| crystal | case | method | remark | per-cell infrared absorption intensity for light polarized normal to the surface [km/mol] |
|---|---|---|---|---|
| amorphous SiO2 with a surface OH density of 4.1 nm⁻² | band of the antisymmetric Si-O stretch of O bonded to two Si (one mode per cell) at the reacting site after the step O-H* + SiMe3(NC4H8) → O-SiMe2(NC4H8)* + CH4, computational cell 1.5 nm² in area | rev-vdW-DF2 | not checked against measurements; one small patch, and a learned potential made the glass; the product may have lower forms | 240 |